Within r2SCAN+rVV10, a neutral Zn atom on Ga's site in hydrogen-covered GaN(0001) (θ_H = 0.75 ML, cell area 1.05 nm²) (remark: the polar slab has an unscreened field) is found to have a Bader charge of the Zn atom (in the top atomic layer (a covered site)) of 1.05 e, a Bader charge of the Zn atom (in the top atomic layer (a threefold site)) of 1.11 e, a Bader charge of the Zn atom (in the third atomic layer) of 1.12 e and a Bader charge of the Zn atom (in the fifth atomic layer) of 1.13 e.
The reaction [C6H5N]H* + MoCl5 → [C6H5N]MoCl4* + HCl at a full inhibitor layer of aniline (bound by aniline + OH* → C6H6N* + H2O; 3.6 per nm²) on native cobalt oxide, modelled as wurtzite CoO(0001) with 5.7 bridging OH/nm² (1.40 nm² of surface per supercell) was studied in rev-vdW-DF2//r2SCAN+rVV10 (remark: not checked against measurements; the separated products may be too high; this method nearly closes the oxide's gap), where its E(separated products) − E(separated reactants) equals -0.29 eV.
Within rev-vdW-DF2, CCCHCHCHCHCHO* → CHCHCHCHCHCC* + O* on Cu(111) (remark: this method missed its lab check) is found to have an activation energy from the adsorbed reactant of 1.79 eV.
Within rev-vdW-DF2, RhCl3* → RhCl2* + Cl* on Rh(211) (remark: it probably has a faster way to split) is found to have a rhodium-chlorine distance in the activated complex (bond being broken) of 2.73 angstrom, an absolute value of the transition-state imaginary frequency, frozen slab of 20 cm⁻¹, a net Bader charge on the adsorbate in the activated complex of -0.88 e and a ZPE difference between transition state and initial state of -0.01 eV.